Crystal  Theory  Change in zero-point energy upon adsorption [eV]  net charge of the adsorbed species by Bader analysis [e]  Adsorbate-induced work function change, one adsorbate per 1.07 nm² [eV]  Highest harmonic wavenumber of the adsorbate [1/cm]
SiBr$_{3}$CH$_{3}$ bound to the Si-terminated (210) face of HfSi (unit cell with b < c < a)  rev-vdW-DF2  0.01  -0.12  -0.54  3034